Computed values

When a neutral Cl interstitial in AgTl2CrCl6 [C2/m] (periodic cell with 30 atoms) is calculated with LDA, the cell spin magnetic moment is 8 μ_B and the maximum atom-resolved spin moment is 2.954 μ_B. When a neutral P-on-Hg antisite in AgHgPS4 [Pc] (28-atom cell) is calculated with AM05, the cell spin magnetic moment is 0.999 μ_B and the maximum atom-resolved spin moment is 0.210 μ_B. We ran BEEF-vdW on a neutral Na-on-In antisite (site 2 of 2) in Na2In2GeSe6 [Cc] (44-atom cell) and found that its cell spin magnetic moment is 2.002 μ_B and its maximum atom-resolved spin moment is 0.286 μ_B. When a neutral Cd vacancy defect (next to 4 S) in Cd2Zn3S3Se2 [Imm2] (periodic cell with 30 atoms) is calculated with PBEsol (remark: doubtful: the moment doesn't fit the electron count, so bands are partly filled on this k-mesh), the cell spin magnetic moment is 0.986 μ_B and the maximum atom-resolved spin moment is 0.128 μ_B. We ran r²SCAN on a neutral O vacancy defect in K2H2MnOF5 [P2_1/m] (periodic cell with 44 atoms) (remark: not the ground state) and found that its cell spin magnetic moment is 16 μ_B and its maximum atom-resolved spin moment is 3.434 μ_B. When As on the S site (next to 2 Ac, 3 Na and 1 Y) in Na2AcYS4 [P2/m] (on 1 of 16 sublattice sites) is calculated with r²SCAN+D3(BJ)-ATM, the cell spin magnetic moment is 1 μ_B. We ran PBEsol on As substituting for S (site 3 of 4) in PbCd7S8 [Amm2] (3.12% As) and found that its cell spin magnetic moment is 0.998 μ_B and its maximum atom-resolved spin moment is 0.183 μ_B. When P on the Se site (3-fold site) in PbCdSe2 [R3m] (on 1 of 14 sublattice sites) is calculated with rVV10 (remark: doubtful), the cell spin magnetic moment is 0.033 μ_B and the maximum atom-resolved spin moment is 0.007 μ_B.